First-principles data

## the aqueous cleavage of the Hf-N bond of Hf(OH)3-NHHf(OH)3 (a cluster model of the oxidised surface of a nitride of Hf) by F⁻, 3 further explicit waters, etchant at 1 mol/L, a path on which the metal first binds the new group
r2SCAN-D4/SMD//B3LYP-D4 results
remark: this method missed its lab check; the change with temperature is unreliable; the metal has fewer neighbors than in many solids, so may react far more easily than its film; the metal may hold too few waters; ωB97M-V's barriers on metals are below measured ones; forms with a further bridge, which can be much lower, were left out
log10 of the Eyring rate per bond in s⁻¹ (80 °C, 1 mol/L of etchant): 1.1